{"formula": "LiPdAs", "sg": "P63/mmc", "xc": "r²SCAN", "ΔE_f [eV atom⁻¹]": -0.56}
{"formula": "LiIr2SnGe2", "sg": "P6_3/mmc, hexagonal", "xc": "r²SCAN", "ΔE_f [eV atom⁻¹]": -0.37}
{"formula": "CuTcO4", "sg": "I-4", "xc": "r²SCAN+U", "ΔE_f [eV atom⁻¹]": -1.34}
{"formula": "HfZrOsPdSb2", "sg": "R3m", "xc": "GGA-PBEsol", "ΔE_f [eV atom⁻¹]": -0.68}
{"formula": "CuPd3O4", "sg": "Pmna, orthorhombic", "xc": "HSE06", "ΔE_f [eV atom⁻¹]": -0.61}
{"formula": "NH4In8(PH4)I10", "sg": "P-4, tetragonal", "xc": "r²SCAN+rVV10", "ΔE_f [eV atom⁻¹]": -0.39}
{"formula": "Sc3BeB5", "sg": "R32, rhombohedral", "xc": "r²SCAN+rVV10", "ΔE_f [eV atom⁻¹]": -0.73}
{"formula": "FeGeO3(OH)", "sg": "Pm, monoclinic", "xc": "r²SCAN+U", "ΔE_f [eV atom⁻¹]": -1.61}